We ran r²SCAN on HSE06 geometries on Ni at the Ge position in rutile germania (P4<sub>2</sub>/mnm, No. 136) (charge -2, spin 1, about D2h symmetry, nucleus: Ge with 6 O at 1.80 to 1.93 Å, 3.43 Å from the atom with the most spin, mean of 4 alike) and found that its quadrupole coupling eQVzz/h of ⁷³Ge is 32.0 MHz and its net spin on the atom (in its Voronoi cell) is 0.002 electrons. We ran DD-PBE0 on HSE06 geometries on a pair made of Al at the Si position and Ge at the Si position in 4H-silicon carbide (P6<sub>3</sub>mc, No. 186) (4H polytype, charge 0, spin 1/2, on the hexagonal site of Si and the hexagonal site of Si, about C1 symmetry, nucleus: Ge with 4 C at 1.95 to 1.98 Å, part of the defect, 4.84 Å from the atom with the most spin) (remark: probably depends on the cell's size) and found that its quadrupole coupling eQVzz/h of ⁷³Ge is -13.5 MHz and its net spin on the atom (in its Voronoi cell) is 0.008 electrons. We ran DD-PBE0 on HSE06 geometries on a pair made of Ca at the Y position and Ge at the Y position in cubic yttria (charge +1, spin 1/2, on the Y site with 6 O at a mean 2.28 Å and the Y site with 6 O at a mean 2.28 Å, about C1 symmetry, nucleus: Ge with 4 O at 1.79 to 1.82 Å, part of the defect, 2.93 Å from the atom with the most spin) and found that its quadrupole coupling eQVzz/h of ⁷³Ge is 21.7 MHz and its net spin on the atom (in its Voronoi cell) is -0.004 electrons.